Computed values

VPtSi in F4̄3m, (110) facet, film thickness 6.1 Å; DFT-PBEsol; surface formation energy 1.98 J/m^2
copper chromium diselenide in R3m, (112̄0) facet, film thickness 3.7 Å; SevenNet-l3i5 (machine-learned potential); surface formation energy 0.39 J/m^2
ordered PbS₀.₅Se₀.₅ in P4/mmm, (110) facet, film thickness 6.0 Å; PET-OMAD-S (machine-learned potential); surface formation energy 0.17 J/m^2
ordered Na₀.₇₅Li₀.₂₅S in P6̄m2, (112̄0) facet, film thickness 8.6 Å; SevenNet-l3i5 (machine-learned potential); surface formation energy 0.30 J/m^2
NiSi2 in Fm-3m, (111) surface, 12.4 Å film; PET-MAD-S 1.6 (machine-learned potential); surface formation energy 1.27 J/m^2
MgZnPI in P3m1, (11-20) surface, 8.5 Å film; DFT-PBE (remark: doubtful: it includes the strain energy of another functional's geometry); surface formation energy 0.27 J/m^2
HfTi₂V₂N₅ in Immm, (001) facet, film thickness 7.5 Å; PET-MAD-S 1.6 (machine-learned potential); surface formation energy 3.03 J/m^2
RuAsN in Pmn2₁, (100) facet, film thickness 8.5 Å; DFT-r2SCAN (remark: doubtful: it includes the strain energy of another functional's geometry); surface formation energy 1.57 J/m^2
CuZnO₂ in P3m1, (112̄0) facet, film thickness 8.0 Å; PBE+U (remark: doubtful: it includes the strain energy of another functional's geometry); surface formation energy 0.91 J/m^2
trigonal Te in P3221, (0001) surface, 11.9 Å film; DFT-r2SCAN (remark: doubtful: it includes the strain energy of another functional's geometry); surface formation energy 0.27 J/m^2
thenardite (sodium sulfate) in Fddd, (001) facet, film thickness 12.3 Å; WC (remark: doubtful: it includes the strain energy of another functional's geometry); surface formation energy 0.37 J/m^2
ordered In₀.₅Ga₀.₅N in Pmn2₁, (100) facet, film thickness 5.1 Å; PET-OMat-S+D3(BJ) (machine-learned potential); surface formation energy 1.69 J/m^2
LiGa₃ in Pm3̄m, (111) facet, film thickness 7.0 Å; SCAN (remark: doubtful: it includes the strain energy of another functional's geometry); surface formation energy 0.60 J/m^2
zincblende gallium bismuthide, (110) facet, film thickness 9.0 Å; PET-OMat-S (machine-learned potential); surface formation energy 0.31 J/m^2
ThReB₄ in Cmmm, (010) facet, film thickness 4.8 Å; DFT-PBEsol; surface formation energy 2.69 J/m^2
ordered Ta₀.₅Nb₀.₅P in Imm2, (100) facet, film thickness 6.6 Å; MACE-MPA-0 (machine-learned potential); surface formation energy 2.10 J/m^2
rock-salt BaS in Fm-3m, (110) surface, 11.2 Å film; PBE+D3(BJ) (remark: doubtful: it includes the strain energy of another functional's geometry); surface formation energy 0.85 J/m^2
Pb3C2Ge in P3m1, (11-20) surface, 8.0 Å film; DFT-r2SCAN (remark: doubtful: it includes the strain energy of another functional's geometry); surface formation energy 0.61 J/m^2
ordered CdS₀.₅Se₀.₅ in P3m1, (112̄0) facet, film thickness 6.4 Å; PBE+D3(BJ); surface formation energy 0.50 J/m^2
ordered In₀.₅Ga₀.₅P₀.₅Sb₀.₅ in P3m1, (112̄0) facet, film thickness 6.3 Å; DFT-r2SCAN (remark: doubtful: it includes the strain energy of another functional's geometry); surface formation energy 0.57 J/m^2
HfTiN2 in P-6m2, (11-20) surface, 9.2 Å film; DFT-PBEsol (remark: doubtful: it includes the strain energy of another functional's geometry); surface formation energy 3.00 J/m^2
potassium aluminum molybdate in P3̄m1, (101̄0) facet, film thickness 9.7 Å; DFT-r2SCAN (remark: doubtful: it includes the strain energy of another functional's geometry); surface formation energy 2.14 J/m^2
AuCu3-type ScIn3 in Pm-3m, (111) surface, 5.1 Å film; PET-MAD-S 1.6 (machine-learned potential); surface formation energy 0.78 J/m^2
hcp hafnium in P6₃/mmc, (101̄0) facet, film thickness 11.0 Å; DFT-PBEsol; surface formation energy 2.06 J/m^2
Be₃ZnS₂Te₂ in R3m, (112̄0) facet, film thickness 9.6 Å; vdW-DF-cx (remark: doubtful: it includes the strain energy of another functional's geometry); surface formation energy 0.60 J/m^2
WMo2Ni2 in C2/m, (100) surface, 7.9 Å film; PET-OMat-S (machine-learned potential); surface formation energy 2.72 J/m^2
NiAs-type BiNi, (101̄0) facet, film thickness 7.1 Å; PET-OMat-S (machine-learned potential); surface formation energy 0.74 J/m^2
lanthanum lutetium oxide in P3m1, (112̄0) facet, film thickness 3.7 Å; DFT-PBEsol; surface formation energy 1.01 J/m^2
sodium bismuth sulfide in R3̄m, (112̄0) facet, film thickness 4.0 Å; PBE+D3; surface formation energy 0.51 J/m^2
NbWTi₂O₈ in Immm, (001) facet, film thickness 3.4 Å; SevenNet-l3i5 (machine-learned potential); surface formation energy 0.97 J/m^2
Fe₄Co in C2/m, (100) facet, film thickness 6.9 Å; DFT-PBEsol (remark: doubtful); surface formation energy 3.57 J/m^2
ordered AlAs₀.₅Sb₀.₅ in R3m, (112̄0) facet, film thickness 8.5 Å; SCAN (remark: doubtful: it includes the strain energy of another functional's geometry); surface formation energy 0.69 J/m^2